Calculated properties

formula  space group  theory  remark  result
ErCd2  P6/mmm  r2SCAN meta-GGA  -  elastic constant (C11) 135 GPa; elastic constant (C12) 43.2 GPa; elastic constant (C13) 41.3 GPa; elastic constant (C33) 78.6 GPa; elastic constant (C44) 32.1 GPa
Ca2Pd6Ge  C2/m  r2SCAN meta-GGA  -  elastic constant (C11) 166 GPa; elastic constant (C12) 80.0 GPa; elastic constant (C13) 88.5 GPa; elastic constant (C22) 175 GPa; elastic constant (C23) 93.4 GPa; elastic constant (C33) 153 GPa
C11H5F4NO  P-1  r2SCAN+rVV10  -  elastic constant (C11) 28.9 GPa; elastic constant (C12) 13.9 GPa; elastic constant (C13) 10.3 GPa; elastic constant (C22) 35.3 GPa; elastic constant (C23) 19.3 GPa; elastic constant (C33) 20.8 GPa
AuGaO2  P63/mmc  r2SCAN meta-GGA  -  elastic constant (C11) 267 GPa; elastic constant (C12) 106 GPa; elastic constant (C13) 111 GPa; elastic constant (C33) 467 GPa; elastic constant (C44) 28.0 GPa
BaFe2P2  I4/mmm  r2SCAN meta-GGA  -  elastic constant (C11) 137 GPa; elastic constant (C12) 19.3 GPa; elastic constant (C13) 39.6 GPa; elastic constant (C33) 98.4 GPa; elastic constant (C44) 44.3 GPa; elastic constant (C66) 56.0 GPa
C6H8MnN8O4  Pnnm  r2SCAN+rVV10  elastically unstable  elastic constant (C44) -2.2 GPa; elastic constant (C55) 0.0 GPa; elastic constant (C66) 3.6 GPa
LaMg2Cu  Cmcm  r2SCAN meta-GGA  -  elastic constant (C11) 73.0 GPa; elastic constant (C12) 36.6 GPa; elastic constant (C13) 39.8 GPa; elastic constant (C22) 81.9 GPa; elastic constant (C23) 30.0 GPa; elastic constant (C33) 70.5 GPa
Nb4InC2Sb  P-6m2  r2SCAN meta-GGA  -  elastic constant (C11) 285 GPa; elastic constant (C12) 88.6 GPa; elastic constant (C13) 127 GPa; elastic constant (C33) 293 GPa; elastic constant (C44) 111 GPa
ScPt2In2  Pmmn  r2SCAN meta-GGA  -  elastic constant (C44) 40.6 GPa; elastic constant (C55) 44.4 GPa; elastic constant (C66) 28.1 GPa
RbCa2Ta3O10  P4/mmm  r2SCAN meta-GGA  -  elastic constant (C11) 317 GPa; elastic constant (C12) 33.6 GPa; elastic constant (C13) 45.3 GPa; elastic constant (C33) 124 GPa; elastic constant (C44) 5.7 GPa; elastic constant (C66) 69.1 GPa
Y2PdAu3Al4  P-4m2  r2SCAN meta-GGA  -  elastic constant (C11) 167 GPa; elastic constant (C12) 71.9 GPa; elastic constant (C13) 97.8 GPa; elastic constant (C33) 162 GPa; elastic constant (C44) 45.9 GPa; elastic constant (C66) 36.8 GPa
MnRhZn2  Fm-3m  r2SCAN meta-GGA  -  elastic constant (C11) 168 GPa; elastic constant (C12) 135 GPa; elastic constant (C44) 117 GPa
Y3Pt4Ga2  C2/m  r2SCAN meta-GGA  -  elastic constant (C46) -9.1 GPa
SrCa2Mg2  P4/mbm  r2SCAN meta-GGA  -  elastic constant (C11) 33.7 GPa; elastic constant (C12) 16.1 GPa; elastic constant (C13) 17.4 GPa; elastic constant (C33) 26.2 GPa; elastic constant (C44) 15.1 GPa; elastic constant (C66) 12.0 GPa
Ag2In4Ga  C2/m  r2SCAN meta-GGA  -  elastic constant (C44) 16.6 GPa; elastic constant (C55) 14.5 GPa; elastic constant (C66) 9.4 GPa; elastic constant (C15) 1.5 GPa; elastic constant (C25) -7.0 GPa; elastic constant (C35) -5.4 GPa
Co2PdGa3  P4/mmm  r2SCAN meta-GGA  -  elastic constant (C11) 231 GPa; elastic constant (C12) 146 GPa; elastic constant (C13) 143 GPa; elastic constant (C33) 237 GPa; elastic constant (C44) 87.8 GPa; elastic constant (C66) 95.8 GPa